Simulation summary

[DFT-PBEsol] KLiAl2S4 in I-4: formation energy from the elements = -1.21 eV atom⁻¹
[DFT-r2SCAN] BaThO3 in Pnma: formation energy from the elements = -3.63 eV atom⁻¹
[DFT-r2SCAN] EuPaS4 in I41/amd: formation energy from the elements = -1.88 eV atom⁻¹
[DFT-HSE06] Sr2BiTaO6 in P2_1/c: formation energy from the elements = -2.58 eV atom⁻¹
[DFT-r2SCAN] NaLaGeSe4 in Ama2: formation energy from the elements = -1.32 eV atom⁻¹
[r²SCAN+rVV10] Ba3Mg2Au2Te2 in R-3m: formation energy from the elements = -1.18 eV atom⁻¹
[r²SCAN+rVV10] LuRhC2 in Amm2: formation energy from the elements = -0.40 eV atom⁻¹
[DFT-r2SCAN] ErRu2P2 in I4/mmm: formation energy from the elements = -1.13 eV atom⁻¹
[r²SCAN+rVV10] CsCa(N3)Cl2 in P2/m: formation energy from the elements = -1.37 eV atom⁻¹
[r²SCAN+rVV10] PdSbPo in Pca2_1: formation energy from the elements = -0.30 eV atom⁻¹
[DFT-r2SCAN] Hg2ZrF8 in I-42m: formation energy from the elements = -2.70 eV atom⁻¹
[DFT-HSE06] CsAsSe2 in C2/m: formation energy from the elements = -0.68 eV atom⁻¹
[DFT-PBEsol] ThBeGe in I4_1md: formation energy from the elements = -0.64 eV atom⁻¹
[DFT-r2SCAN] Ti6CoPb2 in P-62m: formation energy from the elements = -0.17 eV atom⁻¹
[DFT-r2SCAN] RaSr2Ca in Fm-3m: formation energy from the elements = 0.04 eV atom⁻¹
[optB86b-vdW] K2InBrCl2 in Immm: formation energy from the elements = -1.65 eV atom⁻¹
[DFT-PBEsol] KZn4SnAs2 in P-6m2: formation energy from the elements = -0.18 eV atom⁻¹
[DFT-r2SCAN] Zr6OsBi2 in P-62m: formation energy from the elements = -0.44 eV atom⁻¹
[r²SCAN+rVV10] KNaH2 in R-3m: formation energy from the elements = -0.27 eV atom⁻¹
[DFT-r2SCAN] SrNi2Ge in Cmcm: formation energy from the elements = -0.36 eV atom⁻¹
[DFT-r2SCAN] CsZnSb in P2_1/c: formation energy from the elements = -0.47 eV atom⁻¹
[DFT-r2SCAN] Cu6Hg3Sb4S12 in R3: formation energy from the elements = -0.29 eV atom⁻¹
[DFT-r2SCAN] Ga8Zr2N9 in P3m1: formation energy from the elements = -0.83 eV atom⁻¹
[r²SCAN+rVV10] Bi2Te3 in Immm: formation energy from the elements = -0.17 eV atom⁻¹ [measured: Bi2Te3 (R-3m): formation enthalpy -78.24 kJ/mol (298 K)]
[DFT-r2SCAN] CsWO3F in Cmc2_1: formation energy from the elements = -2.60 eV atom⁻¹
[PBE0] Cs8Hf4AsF21 in P3m1: formation energy from the elements = -3.35 eV atom⁻¹
[r²SCAN+rVV10] BiSbI2 in C2/m: formation energy from the elements = -0.31 eV atom⁻¹
[DFT-r2SCAN] Cu2InGaS4 in I-42m: formation energy from the elements = -0.68 eV atom⁻¹
[DFT-r2SCAN] TlNbSBr4 in C2: formation energy from the elements = -1.02 eV atom⁻¹
[r²SCAN+rVV10] AuPF2 in I-42d: formation energy from the elements = -1.51 eV atom⁻¹
[DFT-r2SCAN] TiPtAl in P6_3/mmc: formation energy from the elements = -0.98 eV atom⁻¹
[r²SCAN+rVV10] Na2AlBS4 in C2: formation energy from the elements = -1.12 eV atom⁻¹